Calculated properties

Q: What does ωB97M-V/SMD//B3LYP-D4 give for the second transition state for cleavage of the In–As bond in the InAs cluster model In(OH)2(H2O)-AsH2 by OH⁻ in water (2 further explicit waters, etchant at 1 mol/L, hydrolysis; at this point: H transfer)?
A: The bond order (Wiberg) of the In–As linkage to the departing fragment is 0.04, the q_IAO(central In) is 1.56 e and the IAO charge on the leaving As is -0.38 e.